First-principles data

At the r²SCAN+U level, NaMn2Mo2O10H3 in C2/m shows an energy of formation of -1.85 eV per atom.
According to r²SCAN, LaCuOS in P4/nmm, tetragonal has an energy of formation of -2.27 eV per atom.
At the r²SCAN level, La₆FeSn₂ in P6̄2m, hexagonal shows an energy of formation of -0.47 eV per atom.
At the r²SCAN+rVV10 level, Cd₃ZnS₄ in P4̄3m, cubic shows an energy of formation of -0.82 eV per atom.
At the r²SCAN+rVV10 level, Sn₂TeS in P2₁/m, monoclinic shows an energy of formation of -0.37 eV per atom.
According to r²SCAN, DyPtSi in Pnma, orthorhombic has an energy of formation of -1.29 eV per atom.
According to r²SCAN, CeIr₂Sn₂ in P4/nmm, tetragonal has an energy of formation of -0.63 eV per atom.
According to r²SCAN, Sc₂O₂S in P6₃/mmc, hexagonal has an energy of formation of -3.35 eV per atom. Experiment gives Sc2O2S (P63/mmc) a formation enthalpy of -1828 kJ/mol (hexagonal, 298 K).